Relaxed structures from a DFT study of the aqueous cleavage of the Si-H bond of SiH(GeH3)(OH)-H (a cluster model of SiGe) by HF2⁻; 3 further explicit waters

They can include metastable forms and fragments. Learned potentials proposed many of the starting structures.

The reactants' complex (2 F, 1 Ge, 13 H, 4 O and 1 Si atoms, charge -1, singlet), relaxed in B3LYP-D4 in a continuum of water:
21
pbc="F F F"
O 0.762 0.858 1.357
Si -0.242 0.311 2.559
Ge -2.076 -0.947 1.677
H -0.768 1.445 3.368
F 1.81 1.772 -2.584
F 1.677 -0.528 -2.612
O -0.357 1.772 -0.862
O -0.923 -0.709 -1.989
O 2.318 -1.092 -0.014
H 0.337 1.256 0.538
H 0.595 -0.538 3.444
H -1.58 -2.131 0.817
H -2.945 -1.52 2.817
H -2.98 -0.067 0.788
H 1.77 0.703 -2.616
H 0.403 1.958 -1.453
H -0.712 0.923 -1.218
H -1.027 -1.378 -1.295
H 0.029 -0.754 -2.247
H 2.103 -0.916 -0.956
H 1.806 -0.42 0.481

The products' complex (2 F, 1 Ge, 13 H, 4 O and 1 Si atoms, charge -1, singlet), relaxed in B3LYP-D4 in a continuum of water:
21
pbc="F F F"
O 0.291 -1.582 0.049
Si -0.03 -0.938 -1.49
Ge -0.539 1.401 -1.707
H -2.153 -3.046 1.407
F 1.712 -0.606 -1.719
F -1.716 -1.273 -1.254
O 0.832 1.934 1.753
O 2.97 0.806 0.324
O -0.86 -0.208 2.115
H 2.561 0.336 -0.429
H 0.022 -1.854 -2.658
H 0.68 2.356 -1.693
H -1.286 1.694 -3.037
H -1.495 1.898 -0.591
H 1.232 -1.572 0.282
H 0.177 1.207 1.896
H 0.386 2.549 1.151
H -1.77 0.006 1.861
H 2.21 1.199 0.811
H -0.513 -0.762 1.373
H -2.71 -3.544 1.554

An intermediate (2 F, 1 Ge, 13 H, 4 O and 1 Si atoms, charge -1, singlet), relaxed in B3LYP-D4 in a continuum of water:
21
pbc="F F F"
O -0.894 0.512 1.963
Si -1.184 0.95 0.199
Ge -1.224 -1.339 -0.543
H 0.069 1.746 0.178
F -2.478 -0.791 3.136
F -1.454 1.459 -1.542
O 0.929 1.052 -2.741
O 2.374 -0.34 -0.815
O 1.708 -0.473 1.864
H -1.747 -0.206 2.597
H -2.476 1.583 0.564
H -0.57 -2.338 0.445
H -0.544 -1.569 -1.915
H -2.685 -1.833 -0.726
H 0.01 0.131 2.069
H 1.329 1.919 -2.91
H 0.037 1.252 -2.374
H 1.863 0.182 -1.481
H 3.295 -0.06 -0.931
H 1.931 -0.415 0.902
H 1.712 -1.422 2.059
